{"compound": "Mn₂Ir₄HgGe", "space_group": "R3̄m", "system": "+3% biaxial strain in the (0001) plane", "method": "LDA", "density of states within about 0.2 eV of the Fermi level [states/eV per atom]": 0.651, "spin polarisation near the Fermi level [%]": 85.28, "largest spin moment on one atom [μB]": 3.382}